Formula; System; Method; Remark; log10[r_uptake(bare SiGe)/r_uptake(SiO2)] at 500 °C (lower bound); log10[r_uptake(bare SiGe)/r_uptake(SiO2)] at 600 °C (lower bound); Upper bound on the difference in log10 uptake rate at 500 °C (bare SiGe minus SiO2); Upper bound on the difference in log10 uptake rate at 600 °C (bare SiGe minus SiO2)
bare Si0.5Ge0.5(100), with buckled dimers (p(2×2)) versus amorphous SiO2 with 4.1 OH per nm²; initial uptake of methylsilane with no inhibitor, precursor at 10 Pa; transition-state theory on r2SCAN+rVV10 (no better than guessing on published processes); "this method missed its lab check on sticking probabilities; first steps on ideal surfaces, not a film's selectivity; one patch of a glass that a learned potential made; the limits are for a further step that takes 1 s or no time; the slab has a lower form; this approach missed its lab check on selectivity"; 6.8; 4.7; 8.1; 7.3